DFT results

1. low-density amorphous InGaZnO4 (5.24 g/cm³), O atom (bonded to 1 In, 1 Ga and 1 Zn; 3.11 Å from the defect) at an O vacancy holding one H (charge -1; as H on metal; the missing O was bonded to 2 Ga and 1 Zn; nearest metals Ga at 1.8 Å, Ga at 1.9 Å, Zn at 2.4 Å, Zn at 3.1 Å and Zn at 3.3 Å): DFT-r2SCAN (remark: not checked against measurements; a learned potential made the glass; metals trap two of the electrons, and in HSE06 such forms are almost never as stable as charge +1; without the cell's charged background, about 0.2 eV higher per unit of positive charge; with the core hole its sign may differ) initial-state O 1s binding-energy shift (relative to its element's mean in the defect-free film) -0.53 eV, initial-state O 1s binding-energy shift (relative to the same atom without the defect) 0.20 eV